First-principles data

Q: What does r2SCAN give for VWNi8 intermetallic in Pmmm (m/n superlattice, m = 1, n = 1)?
A: The formation energy is 0.0 eV per atom.

Task: estimate the r2SCAN result for 2H-CuAlO2 in P63/mmc.
Answer: formation energy -2.3 eV per atom

Task: estimate the r2SCAN+D3(BJ) result for ordered In0.25Ga0.25Al0.5Sb in P222 (remark: doubtful: it includes the strain energy of another functional's geometry).
Answer: formation energy 0.1 eV per atom

Task: estimate the PET-OMat-S (machine-learned potential) result for ordered PdAl0.5Ga0.5 in P4/mmm (m/n superlattice, m = 2, n = 2).
Answer: formation energy -0.7 eV per atom